compound; case; method; remark; E_t − E_v (0/-2), 4H-SiC [eV]
C_Si defect near the SiO2/4H-SiC(11-20) interface after nitridation of the SiO2; 2.3 Å into 4H-SiC from interface 1, site bonded to 3 C + 1 N; TASK; "one site in one model; the same calculation in HSE06 missed its lab check"; 2.96